{"compound": "single MoS2 sheet", "system": "one impact of a neutral 5 eV H atom, incident along the normal, on a line that passes 1.44 Å from S at the top and 1.89 Å from S at the top, slab at 0 K", "method": "r2SCAN molecular dynamics", "remark": "not checked against measurements; the error in the total energy is over a tenth of the energy lost; one trajectory, not a mean", "kinetic energy of the transmitted H [eV]": 4.83, "share of its energy that the transmitted H keeps [%]": 96.6}